Computed values

monoclinic Au₆Ag₅Ge (gold silver germanide) (C2/m, #12), (010) slab, 13.0 Å film
functional: GGA-PBEsol
calculated band gap: 0.00 eV

trigonal La₂Pt₂SbP(11-20) slab (P3m1, #156), 8.8 Å film
functional: r2SCAN meta-GGA
ionization energy: 3.86 eV

rhombohedral Ag-Cu compound AgCu₃(11-20) slab (R-3m, #166), 4.0 Å film
functional: r2SCAN meta-GGA
surface energy: 1.44 J/m2

famatinite-type InGa₃N₄, neutral F interstitial defect (Fᵢ), 32-atom cell, from the pure elements
functional: BLYP
remark: doubtful: it includes the strain energy of another functional's geometry
defect formation energy: 1.61 eV

Ru2Ir3Zn (P4/mmm), (110) surface, 5.7 Å film
functional: HSE06 hybrid DFT
density of states within about 0.2 eV of the Fermi level: 0.832 states/eV per atom

BaNiRuGe2 (I-4m2), (100) surface, 8.1 Å film
functional: r2SCAN meta-GGA
work function: 3.45 eV

rhombohedral CrWN₂ (chromium tungsten nitride) (R3m, #160), (11-20) slab, 8.5 Å film
functional: GGA-PBEsol
remark: not the ground state; doubtful
calculated band gap: 0.00 eV

rhombohedral Rh₄Bi₃PS₄ (R3, #146)
functional: WC
remark: doubtful: it includes the strain energy of another functional's geometry
energy of mixing from RhBiS and RhPS in the P213 structure: 70.34 meV/atom

orthorhombic TiMo₂TaSe₈ (titanium molybdenum tantalum selenide) (Pmm2, #25), substitutional Bi on the Mo site (BiMo) (site 2 of 2), 1 in 8
functional: DFT-LDA
density of states within about 0.4 eV of the Fermi level: 0.555 states/eV per atom

tetragonal Ca-Cu-Cd compound CaCu₉Cd₂(100) slab (P4/mbm, #127), 12.4 Å film
functional: HSE06 hybrid DFT
density of states within about 0.2 eV of the Fermi level: 0.226 states/eV per atom

tetragonal Ta-Nb-W-Mo compound TaNbWMo(110) slab (P4mm, #99), 11.3 Å film
functional: GGA-PBEsol
surface energy: 3.00 J/m2

tetragonal Ti-Ir compound Ti₂Ir (I4/mmm, #139)
functional: r2SCAN meta-GGA
lattice constant a: 3.066 Å
lattice constant c: 9.763 Å
density: 10.42 g/cm³
mean distance to the nearest neighbour: 2.684 Å
shortest distance between two atoms: 2.684 Å

CaMgSb (I4/mmm), Sc substituting for Ca, 1 in 18
functional: r2SCAN meta-GGA
lattice constant a: 4.447 Å
lattice constant c: 16.06 Å
mean distance from the doped site to its 9 nearest neighbours: 3.232 Å
change in volume per atom: -0.938 %

rhombohedral CdHgZn₃Te₅ (cadmium mercury zinc telluride) (R3m, #160)
functional: PET-OMat-S (machine-learned potential)
lowest optical phonon at the zone centre (negative if imaginary): 20.32 cm⁻¹

hexagonal La₃TiSb₅ (lanthanum titanium antimonide) (P6₃/mcm, #193), substitutional Zr on the Ti site (ZrTi), 1 in 4
functional: SevenNet-l3i5 (machine-learned potential)
substitution energy: -0.49 eV

tetragonal Sr-Ca-Pd compound SrCa₂Pd₂(100) slab (P4/mbm, #127), 3.9 Å film
functional: WC
remark: doubtful: it includes the strain energy of another functional's geometry
surface energy: 0.87 J/m2